DFT results

Formula, Symmetry, Case, Functional, Remark, Result, observed
CuZn2CoS4, I-42m, -, r2SCAN, -, formation energy from the elements -0.65 eV atom⁻¹, -
trigonal SnGeO₃, P-31m, -, r2SCAN, -, theoretical direct band gap 3.99 eV, -
tetragonal TlAgZn₂Se₄, I-42m, -, HSE06, -, theoretical band gap 0.87 eV, -
Nb2Cu2GeSi, P4mm, -, r2SCAN, -, total magnetic moment per atom 0.00 μB/atom, -
cubic bismuth(III) oxide, P2₁3, -, r2SCAN, -, calculated density 8.11 g cm⁻³; cohesive energy Ec 3.82 eV atom⁻¹, "Bi2O3 (P21/c): cohesive energy 3.61 eV per atom (heats of formation); Bi2O3 (α (bismite), P21/c): density 9.371 g/cm³ (X-ray)"
orthorhombic Hf₂Ta₂O₉, Ima2, -, r2SCAN, -, calculated density 10.62 g cm⁻³; decomposition energy (negative if stable) 29 meV/atom; cohesive energy Ec 7.56 eV atom⁻¹, -
rhombohedral ScInTe₂, R-3m, compare: mixture, RPBE, -, V_RPBE 32.70 Å^3/atom; RPBE enthalpy of formation ΔHf at 0 K -0.854 eV atom⁻¹, -
Zr3Ta2Sn3, P63/mcm, -, r2SCAN, -, formation energy from the elements -0.42 eV atom⁻¹, -
triclinic Zr₇Sn₁₅TaMoO₄₈(101) surface, P1, -, r2SCAN, may be polar, surface formation energy 1.23 J/m^2, -
chalcopyrite Ga₀.₅Al₀.₅As, -, -, r2SCAN, -, formation energy from the elements -0.54 eV atom⁻¹, -
Li7AgCo8C32O32, R3m, "(02-21) surface, no spin", r2SCAN, perhaps lowered by a distortion, surface formation energy 0.23 J/m^2, -
hexagonal erbium dichloride, P6₃/mmc, -, r2SCAN+D4, 4f moments left out, maximum local magnetic moment 0.29 μ_B; net magnetization 0.00 T; energy gain of the FM state over the most stable alternative spin configuration -5 meV per magnetic atom, -
monoclinic MoSiO₅(010) surface, P2/c, -, r2SCAN+U+rVV10, -, ionization energy 8.12 eV, -
NaLi4CuCo3Si3O12, Pc, "(010) surface, on: cation", r2SCAN+U, -, adsorption energy E_ads of CO on a surface metal or metalloid cation -1.51 eV; adsorption energy E_ads of H₂O on a surface metal or metalloid cation -0.76 eV; cation-site adsorption energy of CO relative to that of H₂O -0.75 eV, -
LiAlGe2N4, I-42m, -, r2SCAN, -, theoretical band gap 3.04 eV, -
Y5SiTe4, I4/m, (310) surface, r2SCAN, "on (310), N next to Y, H to Si and Y", NH₃ dissociation barrier relative to the adsorbed molecule at the r2SCAN level 0.99 eV; ETS for NH₃ dissociation in r2SCAN -0.04 eV; r2SCAN dissociative adsorption energy of NH₃ (adjacent fragments) -0.78 eV, -
orthorhombic RbHoCdSe₃, Cmcm, -, r2SCAN+rVV10, 4f moments left out, total magnetic moment per atom 0.00 μB/atom, -
tetragonal CuAlSi₂P₄, I-4, -, HSE06, -, total magnetic moment per atom 0.00 μB/atom, -
tetragonal Zr₂In₅Te₂, I4/mmm, -, r2SCAN+rVV10, -, formation energy from the elements -0.46 eV atom⁻¹, -
rhombohedral LaLuO₂, R-3m, -, r2SCAN, -, formation energy from the elements -3.12 eV atom⁻¹, -
tetragonal Co₅Rh₁₆Ge₇, P4/mmm, -, r2SCAN, -, maximum local magnetic moment 2.42 μ_B; net magnetization 0.45 T; Fermi-level spin polarization magnitude 3 %; energy gain of the FM state over the most stable alternative spin configuration 19 meV per magnetic atom, -
tetragonal Ta₈InTe, P4/nmm, -, r2SCAN+rVV10, -, volume 19.9 Å^3/atom, -
Bi6Zn2Te4Se2S5, P-3m1, -, r2SCAN+rVV10, -, formation energy from the elements -0.44 eV atom⁻¹, -
monoclinic CsBe₈Hf₈Te₈(001) surface, P2/m, -, r2SCAN+rVV10, -, workfunction 2.03 eV, -
triclinic HgZnIn₂Ga₂Sn₂As₂P₆, P1, -, DD-RSH-CAM with spin-orbit coupling, -, theoretical excess of the smallest direct bandgap over the fundamental bandgap at the DD-RSH-CAM level 0.00 eV, -
tetragonal Ca₅Si₂IF, I4/mcm, -, r2SCAN, -, formation energy from the elements -1.31 eV atom⁻¹, -
monoclinic RbKLiAlAs₂, C2/m, -, HSE06+D3, -, volume 23.9 Å^3/atom, -
tetragonal V₅W₃Re₁₀Al₂, I4/mmm, -, r2SCAN, -, volume 14.3 Å^3/atom, -
orthorhombic MgBe₃Te₄, Pmn2₁, -, r2SCAN+rVV10, -, hole effective mass in the heaviest direction 1.09 m_0; vertical energy spacing from the valence band edge to the next band below 0.05 eV; minimum VB1–VB2 splitting over states near the VBM 0.00 eV; absolute VBM offset between spin channels 0.00 eV, -
HgZn15Ga2Al2S16Cl12, P-4, -, r2SCAN+rVV10, -, shear elastic modulus 19 GPa; E-modulus 47 GPa, -
TiTaB3, Cmcm, -, r2SCAN, -, total magnetic moment per atom 0.00 μB/atom, -
orthorhombic Li₃Mn₃O₈, Pmna, -, r2SCAN, -, volume 9.4 Å^3/atom, -